First-principles data

Formula  Symmetry  Functional  Result
PbCuCmSe3  Cmcm  r2SCAN+rVV10  sizes of spin moments (with spin-orbit coupling, Cm) 6.54 μB
Au1 Cd1 Yb1  Pnma  DFT-r2SCAN  reflectance (450 nm) 62 %; reflectance (550 nm) 58 %; reflectance (633 nm) 66 %; reflectance (650 nm) 67 %